crystal & symmetry & case & theory & remark & result \\
\hline
Al–Br scission (Al(N(CH3)2)Br2* → Al(N(CH3)2)Br* + Br*) on the Al termination of γ-TiAl(110) & - & - & RPBE//rev-vdW-DF2 & - & intrinsic activation energy of the surface step, from the adsorbed reactant 0.14 eV; apparent activation energy relative to the gas-phase reactant -1.21 eV \\
ZrIr & No. 63 & r2SCAN structure, axes a < c < b & DFT (PBEsol) & - & average Fermi velocity 6.00 ×10⁵ m/s \\
NH2- and NH-covered beta-phase Si3N4(0001) (6.0 and 6.0 per nm², respectively) & - & C atom (in C6H16HfN2; bonded to 3 H and N; one of 2 alike) of the adsorbed product of the step N-H* + N-Hf(NEtMe)3* → (N)2Hf(NEtMe)2* + HNEtMe (earlier: Hf(NEtMe)4 binds at N-H and loses NEtMe as HNEtMe), coverage 0.67 per nm² & HSE06 ΔSCF on r2SCAN+rVV10 geometries & not checked against measurements; the product may have lower forms & EB(C 1s) − EB(C 1s of C bonded to 3 H and one N in gaseous TEMAH) -1.09 eV \\
SiMe3Cl adsorbed on bare Si0.5Ge0.5(100), with buckled dimers (p(2×2)) & - & coverage 0.82 per nm², reacted: split into SiC3H9 (on Ge) and Cl (on Si), 1 Si-Cl bond opened & HSE06-D3//r2SCAN+rVV10 & the same calculation in r2SCAN+rVV10 missed its lab check; one random arrangement of the alloy; other products may be lower & adsorption energy of the reacted state relative to the gas-phase molecule (negative if exothermic) -2.19 eV \\
gas-phase reaction BiMe2(OSiMe3) → BiMe2 + OSiMe3 & - & - & a collision-limit estimate on ωB97M(2)//PBE0-D3(BJ) & not checked against measurements & log10 k∞ (s⁻¹), upper bound, 200 °C -17.5; log10 k∞ (s⁻¹), upper bound, 300 °C -11.1; log10 k∞ (s⁻¹), upper bound, 400 °C -6.6 \\
Σ37 (610)[001] symmetric tilt grain boundary in CsCl-type RuAl & - & - & DFT (r2SCAN) & not checked against measurements & ideal work of separation 3.99 J/m^2 \\
gas-phase reaction InH2Et → InH + C2H6 & - & - & transition-state theory on ωB97M(2)//PBE0-D3(BJ) & not checked against measurements & log10(k∞/s⁻¹) at 200 °C -13.4; log10(k∞/s⁻¹) at 300 °C -8.7; log10(k∞/s⁻¹) at 400 °C -5.4 \\
cubic diamond (C) & - & substitutional zirconium dopant, neutral, 1e20 defects/cm³ & r2SCAN + T-matrix and Boltzmann transport & this method missed its lab check & κL at 200 K 645 W/(m K); κL at 400 K 372 W/(m K); κL at 600 K 339 W/(m K) \\
amorphous In-Ga-Zn-O (In:Ga:Zn = 2:2:1) & - & Ga atom (bonded to 5 O; 3.48 Å from the defect) at interstitial H (charge -1; as a hydroxyl; nearest metals Ga at 2.4 Å, Zn at 2.6 Å, Zn at 2.6 Å, In at 2.8 Å and Ga at 2.9 Å) & DFT (r2SCAN) & not checked against measurements; a learned potential made the glass; it may ionize in a larger cell; metals trap two of the electrons, and in HSE06 such forms are almost never as stable as charge +1; without the cell's charged background, about 0.2 eV higher per unit of positive charge; with the core hole its sign may differ & Ga 1s binding energy shift in the initial-state approximation, relative to the Ga mean in the pristine film -0.40 eV; initial-state chemical shift of the Ga 1s XPS binding energy from the same atom's defect-free value -0.04 eV \\
scission of surface-bound CCCC into surface-bound CCC and a carbon adatom on the Al termination of Al3Ta(110) & - & - & RPBE//rev-vdW-DF2 & - & intrinsic activation energy of the surface step, from the adsorbed reactant 1.45 eV \\
wurtzite AlN & P63mc & C on N's site, with the pure elements as reservoirs & r2SCAN with HSE06 band edges & not checked against measurements & E_form (EF at midgap) 4.16 eV; most stable charge state with the Fermi level at midgap -1 e \\
substitutional Mn_Hf defect at the (010) 180° domain wall of Pca2_1 Hf0.5Zr0.5O2 & - & with the tetragonal pattern reversed and the polar layers in register, which is locally Pbca, cations ordered in planes that alternate along c, charge 0, defect at (0, 0, 0) of the non-polar parent's cell, one defect per 53 Å² of wall & r2SCAN+rVV10 & - & shortest bond distance around Mn at the energetically preferred domain-wall site 1.85 Å; QTAIM (Bader) net charge of Mn at its lowest-energy position at the domain wall 2.00 e; magnetic moment of Mn (at its best place at the wall) 2.81 μB; min. Mn bond length (preferred domain) 1.85 Å; q_Bader(Mn) in the preferred domain 2.00 e; magnetic moment of Mn (in its preferred domain) 2.81 μB \\
rearranged amorphous SiO2 surface with free OH at an adsorbed HCl coverage of 2.8 nm⁻² & - & 1.45 nm² cell & r2SCAN+rVV10 & a rebuilt layer, which a real surface needn't reach; one patch of a glass that a learned potential made & number of broken back bonds per cell 3 \\
a-InGaZnO4 cooled at a rate of 3 × 10¹² K/s & - & Ga atom (neighbours O at 1.81, 1.83 and 1.89 Å; H at 1.67 Å; nearest metal Zn at 3.01 Å; 1.67 Å from the defect) at an O vacancy holding two H (charge +2; as one H on metal and a hydroxyl; the missing O was bonded to 2 In and 1 Ga; nearest metals Ga at 1.9 Å, In at 2.0 Å, In at 2.3 Å, Ga at 3.3 Å and Zn at 3.6 Å) & LAK ΔSCF on r2SCAN geometries & not checked against measurements; a learned potential made the glass; without the cell's charged background, about 0.2 eV higher per unit of positive charge & ΔBE(Ga 2p) relative to the Ga mean in the defect-free film 0.19 eV \\
Y-doped antipolar o-ZrO2 (Pbca), Y on 6.25% of cation sites, 1.56% compensating and 3.12% uncompensated V_O as fractions of O sites & - & stress-free, one quasi-random Zr30Y2O61 cell & DFT (PBEsol) & not checked against measurements & shortest lattice parameter of the pseudocubic cell 5.035 Å; median of the three pseudocubic lattice parameters 5.083 Å; long-axis lattice parameter of the pseudocubic cell 5.246 Å \\
a bilayer of α-In2Se3-type Ga2S3 (fourfold side down) in AbBcA CaAbC stacking & - & sites lettered from the bottom, anions in capitals & HSE06-D3(BJ) on r2SCAN+rVV10 geometries & not checked against measurements; sensitive to the layer spacing, which this method didn't relax & energy relative to AbBcA BcCaB stacking 4.26 meV per unit cell \\
barium–lanthanum neutral-atom pair in isolation & - & lowest electronic state found, relative to the separate atoms & scalar-relativistic PBE0 & not checked against measurements & potential energy of interaction with the atoms 0.35 Å apart 11012.5 eV; potential energy of interaction with the atoms 0.4 Å apart 7585.0 eV; potential energy of interaction with the atoms 0.45 Å apart 5404.5 eV; potential energy of interaction with the atoms 0.5 Å apart 3829.3 eV; potential energy of interaction with the atoms 0.6 Å apart 2090.6 eV; potential energy of interaction with the atoms 0.7 Å apart 1268.1 eV \\
amorphous In-Ga-Zn-O (In:Ga:Zn = 3:1:1) & - & O atom (bonded to 1 In, 1 Ga and 1 Zn; 3.30 Å from the defect) at an O vacancy (charge 0; the missing O was bonded to 2 In and 2 Zn; nearest metals In at 1.8 Å, Zn at 2.0 Å, Zn at 2.1 Å, In at 2.4 Å and Zn at 3.2 Å) & DFT (r2SCAN) & not checked against measurements; a learned potential made the glass; with the core hole its sign may differ & O 1s binding energy shift in the initial-state approximation, relative to the O mean in the pristine film 0.01 eV; initial-state chemical shift of the O 1s XPS binding energy from the same atom's defect-free value -0.22 eV \\
Hf(NEtMe)4 adsorbed on fluorinated monoclinic ZrO2(-111), with 18.0 F per nm² & - & coverage 0.75 per nm², intact & rev-vdW-DF2//r2SCAN+rVV10 & not checked against measurements; partly dissociated, with a bond stretched by over 18%; the surface is metastable, as it has a lower form; a bond of the surface opens & ΔE_ads (negative means binding) -1.36 eV \\
gaseous Fe(CO)4⁺ & - & doublet, cation of: tetracarbonyliron & PBE0-D3(BJ)//ωB97X-D3(BJ) & a ground state's spin is unsure & change in electronic energy from doublet to quartet 0.14 eV \\
freestanding (011)-oriented HfO2 thin film 8 cation layers thick, cut from the ferroelectric orthorhombic Pca2_1 phase & - & polar axis c, at -1.5% biaxial strain, bare, faces named by its polarization as cut & r2SCAN+rVV10 & not checked against measurements; the film left that phase as it relaxed, and what it became depends on the search & mean bond distance from O to its 3 nearest-neighbor cations at the surface the polarization points toward 2.13 Å; mean QTAIM charge of O with 3 nearest-neighbour cations at the polarisation's positive face -1.31 e \\
gas-phase reaction Ru(acac)2(CO)2 + NH3 → Ru(NH2)(acac)(CO)2 + Hacac & - & acac: acetylacetonato & transition-state theory on ωB97M(2)//PBE0-D3(BJ) & not checked against measurements; the saddle lies below the separated products; a lower saddle may have been missed; the barrier from the reactants' complex may be much higher & log10 of the pseudo-first-order rate constant in s⁻¹ at 100 Pa of co-reactant and 200 °C -8.3; log10 of the pseudo-first-order rate constant in s⁻¹ at 100 Pa of co-reactant and 300 °C -6.4; log10 of the pseudo-first-order rate constant in s⁻¹ at 100 Pa of co-reactant and 400 °C -5.0 \\
NiF2(110) & - & reaction Ni(acac)* + F* + Sn(acac)2(g) → Ni(acac)2* + SnF(acac)(g) at a top Ni atom (originally bonded to 5 F), 1.20 nm² cell & r2SCAN+rVV10 & not checked against measurements; crowded by its periodic images & reaction energy ΔE for taking up the ligand 0.09 eV \\
ScSi(130) surface & No. 63 & outer planes as cut: Si/Sc/Sc/Si at depths of 0.0/0.4/0.8/1.2 Å, axes: 4.0 × 9.9 × 3.7 Å & r2SCAN+rVV10//rev-vdW-DF2 & not checked against measurements & E_vac − EF 4.06 eV \\
near-interface Si dangling bond backed by three C, SiO2 on 4H-SiC(11-20) & - & 0.8 Å into the 4H-SiC from interface 1 & hybrid DFT (HSE06) & one site in one model; this method failed its lab check & effective correlation energy U (negative for negative-U behavior), charge state 0 1.25 eV \\
the reaction SiH3OC(CH3)(CHC(CH3)(O))* → acac* + SiH3* on Ni/Si-terminated NiSi(111) & - & acac: acetylacetonate & r2SCAN+rVV10//rev-vdW-DF2 & not checked against measurements; a lower, chelated state may have been missed & ΔrE for separately adsorbed species -1.00 eV \\
(110) face of molybdenum with one gallium atom incorporated substitutionally in its first atomic layer & - & - & rev-vdW-DF2 & - & height h of Ga above the top atoms of the bare surface 0.25 Å; off-site displacement of Ga 0.25 Å; nearest-neighbor Ga–Mo distance 2.79 Å; Bader charge on Ga -0.23 e; maximum atomic displacement d_max in the host 0.07 Å \\
HfCl4 adsorbed on the clean, buckled-dimer Ge(100)-p(2×2) surface & - & coverage 0.78 per nm², intact & r2SCAN+rVV10 & this method missed its lab check & ΔE_ads (negative means binding) -1.16 eV \\
wurtzite GaN & P63mc & vacancy of N, net spin 0 μB at charge +1 and 1 μB at charge 0 & DD-r2SCAN & from an extrapolated curve; such values missed their lab check & E(q = 0, Req of q = +1) − E(q = 0, Req of q = 0) 0.72 eV; Huang-Rhys parameter for charge state 0, from the relaxed geometry of charge state +1 25 \\
vacancy-compensated Ba-doped Pca2₁ ZrO2, Ba on 3.12% of cation sites and vacancies on 1.56% of O sites & - & (001) film at -3% biaxial strain, one quasi-random Zr31BaO63 cell, uniform polarization reversal with the polar and spacer layers swapping roles & r2SCAN+rVV10 & this method missed its lab check; real films switch at far lower fields & intrinsic Ec from the steepest slope of the path (forward) 12.0 MV/cm; intrinsic switching field from the maximum slope of the energy path, backward 8.5 MV/cm \\
tetragonal (P42/nmc) HfO2 with Al on 6.25% of the cation sites and compensating vacancies on 1.56% of the O sites & - & clamped to the polar phase's (111) plane at 0% biaxial strain, in its own lowest orientation, one quasi-random Hf30Al2O63 cell & r2SCAN+rVV10 & this method missed its lab check; the tetragonal cell is distorted, and is tetragonal only on average & mean static k value at fixed strain 28.5; static permittivity normal to the film at fixed strain, with its fourfold axis at about 55° to the film's normal 29.3; lowest principal static dielectric constant at constant strain 20.6; intermediate principal clamped static permittivity ε^S 30.8; maximum principal value of the clamped static dielectric tensor (constant strain) 34.2 \\
tetragonal (P42/nmc) Hf0.5Zr0.5O2 with uncompensated O vacancies on 1.56% of the O sites & - & clamped to the polar phase's (111) plane at -2% biaxial strain, in its own lowest orientation, one quasi-random Hf16Zr16O63 cell & DFT (PBEsol) & the same calculation in r2SCAN+rVV10 missed its lab check; the tetragonal cell is distorted, and is tetragonal only on average & mean static k value at fixed strain 24.0; static permittivity normal to the film at fixed strain, with its fourfold axis at about 55° to the film's normal 19.8; lowest principal static dielectric constant at constant strain 17.2; intermediate principal clamped static permittivity ε^S 23.0; maximum principal value of the clamped static dielectric tensor (constant strain) 31.7 \\